* Ca2LaInN (P4/mmm, no. 123): r2SCAN+rVV10 La quadrupolar coupling magnitude 157 MHz, La NQR frequency ν_NQR (highest line) 33.6 MHz, EFG Vzz (In) 2.09 ×10²¹ V/m², asymmetry parameter η of the In EFG tensor 0.00, In quadrupolar coupling magnitude 39.0 MHz, In NQR frequency ν_NQR (highest line) 6.50 MHz
* Fr2EuAgBr6 (Fm-3m, no. 225): r2SCAN+rVV10 Br quadrupolar coupling magnitude 117 MHz, Br NQR frequency ν_NQR (highest line) 58.7 MHz
* Ba3Cu2Zn (P4/mmm, no. 123): DFT-r2SCAN Zn quadrupolar coupling magnitude 0.306 MHz, Zn NQR frequency ν_NQR (highest line) 0.092 MHz
* TiMoS3 (P2_1/m, no. 11): DFT-r2SCAN Mo quadrupolar coupling magnitude 4.70 MHz, Mo NQR frequency ν_NQR (highest line) 1.40 MHz
* LaMnC2 (Amm2): DFT-r2SCAN Mn quadrupolar coupling magnitude 90.0 MHz, Mn NQR frequency ν_NQR (highest line) 25.9 MHz, EFG Vzz (C) 2.21 ×10²¹ V/m², asymmetry parameter η of the C EFG tensor 0.85
* Ca2TiIr3 (P63/mmc): DFT-r2SCAN Ti quadrupolar coupling magnitude 44.0 MHz, Ti NQR frequency ν_NQR (highest line) 9.43 MHz
* Na2MnRh2S6 (C2/m, no. 12): DFT-r2SCAN Mn quadrupolar coupling magnitude 15.7 MHz, Mn NQR frequency ν_NQR (highest line) 4.19 MHz, EFG Vzz (Rh) 2.27 ×10²¹ V/m², asymmetry parameter η of the Rh EFG tensor 0.43
* CsRbNaI3 (P2_1/m, no. 11): r2SCAN+rVV10 Rb quadrupolar coupling magnitude 4.50 MHz, Rb NQR frequency ν_NQR (highest line) 2.25 MHz, EFG Vzz (Na) -0.24 ×10²¹ V/m², asymmetry parameter η of the Na EFG tensor 0.87, Na quadrupolar coupling magnitude 0.594 MHz, Na NQR frequency ν_NQR (highest line) 0.332 MHz
* KMnOsO6 (P312): DFT-r2SCAN Mn quadrupolar coupling magnitude 4.06 MHz, Mn NQR frequency ν_NQR (highest line) 1.08 MHz, EFG Vzz (O) -4.40 ×10²¹ V/m², asymmetry parameter η of the O EFG tensor 0.82, O quadrupolar coupling magnitude 2.72 MHz, O NQR frequency ν_NQR (highest line) 0.741 MHz
* KPuO(AsO4) (C2/c, no. 15): r2SCAN+U As quadrupolar coupling magnitude 8.13 MHz, As NQR frequency ν_NQR (highest line) 4.25 MHz
* KNaTlI3 (P2_1/m, no. 11): r2SCAN+rVV10 Na quadrupolar coupling magnitude 0.387 MHz, Na NQR frequency ν_NQR (highest line) 0.201 MHz, EFG Vzz (Tl) 6.75 ×10²¹ V/m², asymmetry parameter η of the Tl EFG tensor 0.00
* Fr3InAs2 (Ibam): r2SCAN+rVV10 As quadrupolar coupling magnitude 120 MHz, As NQR frequency ν_NQR (highest line) 60.5 MHz
* RbLiPbBr4 (P2_1/m, no. 11): r2SCAN+rVV10 Li quadrupolar coupling magnitude 0.020 MHz, Li NQR frequency ν_NQR (highest line) 0.011 MHz, EFG Vzz (Pb) 16.7 ×10²¹ V/m², asymmetry parameter η of the Pb EFG tensor 0.54
* Ba2MnCl6 (P2_1/c, no. 14): r2SCAN+U+rVV10 Mn quadrupolar coupling magnitude 18.2 MHz, Mn NQR frequency ν_NQR (highest line) 4.99 MHz
* CuGaF5 (Immm, no. 71): r2SCAN+U Ga quadrupolar coupling magnitude 11.2 MHz, Ga NQR frequency ν_NQR (highest line) 6.06 MHz
* Nb2InC MAX phase: DFT-r2SCAN In quadrupolar coupling magnitude 394 MHz, In NQR frequency ν_NQR (highest line) 65.6 MHz, EFG Vzz (C) 0.11 ×10²¹ V/m², asymmetry parameter η of the C EFG tensor 0.00
* SrZrSb2 (R-3m, no. 166): r2SCAN+rVV10 Zr quadrupolar coupling magnitude 11.4 MHz, Zr NQR frequency ν_NQR (highest line) 3.43 MHz, EFG Vzz (Sb) -3.38 ×10²¹ V/m², asymmetry parameter η of the Sb EFG tensor 0.00, Sb quadrupolar coupling magnitude 44.4 MHz, Sb NQR frequency ν_NQR (highest line) 13.3 MHz
* CsLaMgTe3 (Cmcm): r2SCAN+rVV10 La quadrupolar coupling magnitude 24.6 MHz, La NQR frequency ν_NQR (highest line) 5.23 MHz, EFG Vzz (Mg) -1.05 ×10²¹ V/m², asymmetry parameter η of the Mg EFG tensor 0.00, Mg quadrupolar coupling magnitude 5.03 MHz, Mg NQR frequency ν_NQR (highest line) 1.51 MHz
* Hf3Zr2Al (Cmmm, no. 65): DFT-r2SCAN Al quadrupolar coupling magnitude 2.41 MHz, Al NQR frequency ν_NQR (highest line) 0.706 MHz
* CaTiMo(PO4)3 (R3c, no. 161): r2SCAN+U Ti quadrupolar coupling magnitude 2.30 MHz, Ti NQR frequency ν_NQR (highest line) 0.492 MHz, EFG Vzz (Mo) 2.27 ×10²¹ V/m², asymmetry parameter η of the Mo EFG tensor 0.00, Mo quadrupolar coupling magnitude 1.21 MHz, Mo NQR frequency ν_NQR (highest line) 0.363 MHz
* CsK2AgS2 (Pnnm, no. 58): r2SCAN+rVV10 K quadrupolar coupling magnitude 1.51 MHz, K NQR frequency ν_NQR (highest line) 0.784 MHz, EFG Vzz (Ag) -24.9 ×10²¹ V/m², asymmetry parameter η of the Ag EFG tensor 0.00, EFG Vzz (S) 7.47 ×10²¹ V/m², asymmetry parameter η of the S EFG tensor 0.06
* La6MoO12 (R-3, no. 148): DFT-r2SCAN Mo quadrupolar coupling magnitude 3.09 MHz, Mo NQR frequency ν_NQR (highest line) 0.927 MHz
* Zr2Mn3Ga (P6_3/mmc, no. 194): DFT-r2SCAN Mn quadrupolar coupling magnitude 24.1 MHz, Mn NQR frequency ν_NQR (highest line) 6.82 MHz, EFG Vzz (Ga) -2.04 ×10²¹ V/m², asymmetry parameter η of the Ga EFG tensor 0.10, Ga quadrupolar coupling magnitude 8.44 MHz, Ga NQR frequency ν_NQR (highest line) 4.23 MHz
* Sr2MnSi2O7 (P-42_1m, no. 113): r2SCAN+U Mn quadrupolar coupling magnitude 27.9 MHz, Mn NQR frequency ν_NQR (highest line) 8.37 MHz, EFG Vzz (Si) 3.61 ×10²¹ V/m², asymmetry parameter η of the Si EFG tensor 0.85
* NaNiNpS3 (Cmcm, no. 63): DFT-r2SCAN Ni quadrupolar coupling magnitude 11.7 MHz, Ni NQR frequency ν_NQR (highest line) 5.96 MHz
* ZrNi2Al3 (P6/mmm, no. 191): DFT-r2SCAN Ni quadrupolar coupling magnitude 5.24 MHz, Ni NQR frequency ν_NQR (highest line) 2.62 MHz, EFG Vzz (Al) 1.86 ×10²¹ V/m², asymmetry parameter η of the Al EFG tensor 0.70, Al quadrupolar coupling magnitude 6.58 MHz, Al NQR frequency ν_NQR (highest line) 1.83 MHz
* ScGeTe4 (Cmc21): r2SCAN+rVV10 Ge quadrupolar coupling magnitude 26.8 MHz, Ge NQR frequency ν_NQR (highest line) 4.46 MHz
* EuNiGe (P21/c): DFT-r2SCAN Ni quadrupolar coupling magnitude 10.1 MHz, Ni NQR frequency ν_NQR (highest line) 5.78 MHz, EFG Vzz (Ge) -9.67 ×10²¹ V/m², asymmetry parameter η of the Ge EFG tensor 0.96, Ge quadrupolar coupling magnitude 45.8 MHz, Ge NQR frequency ν_NQR (highest line) 7.03 MHz
* Ca5Mg2Zn2Ga (P4/mbm): DFT-r2SCAN Zn quadrupolar coupling magnitude 5.64 MHz, Zn NQR frequency ν_NQR (highest line) 1.53 MHz, EFG Vzz (Ga) 1.23 ×10²¹ V/m², asymmetry parameter η of the Ga EFG tensor 0.00, Ga quadrupolar coupling magnitude 5.10 MHz, Ga NQR frequency ν_NQR (highest line) 2.55 MHz
* K3PdIn3O8 (R-3m, no. 166): DFT-r2SCAN In quadrupolar coupling magnitude 182 MHz, In NQR frequency ν_NQR (highest line) 30.2 MHz
* LaPdBN (P4/nmm, no. 129): DFT-r2SCAN B quadrupolar coupling magnitude 2.09 MHz, B NQR frequency ν_NQR (highest line) 1.04 MHz, EFG Vzz (N) -2.62 ×10²¹ V/m², asymmetry parameter η of the N EFG tensor 0.00, N quadrupolar coupling magnitude 1.30 MHz, N NQR frequency ν_NQR (highest line) 0.972 MHz
* C3H7CoNO7 (P2_12_12_1, no. 19): r2SCAN+U+rVV10 Co quadrupolar coupling magnitude 105 MHz, Co NQR frequency ν_NQR (highest line) 22.5 MHz